Computed values

- AgMgSn$_2$Sr (I$\bar{4}$m2): DFT (r2SCAN) position of the reflectivity dip 410 nm, reflectance at the dip minimum 42 %
- YRh2Zn (P4/mmm): DFT (r2SCAN) position of the reflectivity dip 600 nm, reflectance at the dip minimum 48 %